Computed values

formula	space group	case	method	remark	result
tetragonal Mg<sub>4</sub>CuO<sub>5</sub>	I4/mmm	Bi<sub>Cu</sub>, 1 out of 5	HSE	-	M<sub>tot</sub> per cell 3 μ_B; highest spin moment of any atom 0.561 μ_B
zinc-blende BeSe	F-43m	Rh<sub>Be</sub>, 1 out of 27	r2SCAN+D3(BJ)	-	M<sub>tot</sub> per cell 3 μ_B; highest spin moment of any atom 1.601 μ_B
K5AuO2Te	P4/mmm	neutral Te-on-Au antisite, 36-atom cell	mTASK	-	M<sub>tot</sub> per cell 1 μ_B; highest spin moment of any atom 0.250 μ_B
SiO2	Pnnm	N substituting for O (site 1 of 3), 3.12% N	optB88-vdW	-	M<sub>tot</sub> per cell 1 μ_B; highest spin moment of any atom 0.825 μ_B
tetragonal CdGeN<sub>2</sub>	I-42d	Ag<sub>Cd</sub>, with 6.25% silver	GGA-PBEsol	-	M<sub>tot</sub> per cell 1 μ_B; highest spin moment of any atom 0.258 μ_B
monoclinic CaAl<sub>2</sub>O<sub>4</sub>	P2<sub>1</sub>/m	Pb<sub>Al</sub> (site 1 of 2), 1 out of 8	GGA-PBEsol	-	M<sub>tot</sub> per cell 0.955 μ_B; highest spin moment of any atom 0.189 μ_B
triclinic Cs<sub>3</sub>Li<sub>3</sub>Fe<sub>3</sub>AsS<sub>5</sub>	P1	distant pair	r2SCAN+rVV10	-	M<sub>tot</sub> per cell 22 μ_B; highest spin moment of any atom 3.386 μ_B
tetragonal V<sub>4</sub>Mo<sub>3</sub>Fe	P4/mmm	neutral Fe<sub>Mo</sub> (8-fold site), 32-atom supercell	GGA-PBEsol	doubtful	M<sub>tot</sub> per cell 2.36 μ_B